Crystal; System; Functional; Remark; Shortest Nb–F bond length [Å]; Maximum Nb–F bond length [Å]; Minimum adsorbate–substrate bond length d(Nb–O) [Å]; d_max(Nb–O) to the surface [Å]; Perpendicular height above the outermost heavy atom of the adsorbate-free substrate [Å]
amorphous SiO2 with 4.1 OH per nm²; "Nb atom (in F3Nb; bonded to 3 F, and to 3 O of the surface) of the adsorbed product of the step O-H* + O-NbF4* → (O)2NbF3* + HF (earlier: NbF5 monomer binds at O-H and loses F as HF), coverage 0.69 per nm²"; r2SCAN+rVV10; "one small patch, and a learned potential made the glass; the surface is metastable, as it has a lower form; the product may have lower forms"; 1.87; 1.93; 1.88; 2.36; 0.2